First-principles data

Compound  Space group  Theory  Result
CsLuMnS3  Cmcm  r²SCAN+rVV10  hole mass (along b) 4.6 m_e; hole mass (along c) 4.8 m_e; hole mass (along a) 5.6 m_e
Ta2Co2In  P4/mbm  r2SCAN meta-GGA  field gradient Vzz (Ta) 30.3 ×10²¹ V/m²; field gradient's asymmetry (Ta) 0.30; quadrupole coupling size (Ta) 2324 MHz; highest NQR line (Ta) 493 MHz; field gradient Vzz (Co) 5.29 ×10²¹ V/m²; field gradient's asymmetry (Co) 0.61